Computed values

According to PET-OMat-S (machine-learned potential), hexagonal CuSrAs (space group P-6m2, no. 187) has a Voigt–Reuss–Hill shear modulus of 36.79 GPa, a Hill Young's modulus E_H of 90.16 GPa, a single-crystal elastic constant C11 of 128.4 GPa, a single-crystal elastic constant C12 of 30.68 GPa, a single-crystal elastic constant C13 of 24.93 GPa and a single-crystal elastic constant C33 of 85.19 GPa.

At the r2SCAN+rVV10 level, Re substituting for Fe in FeGa3 (space group P42/mnm) (1 in 8) (remark: doubtful) shows a total magnetic moment per cell of 1 μ_B and a maximum site-projected spin moment of 1.519 μ_B.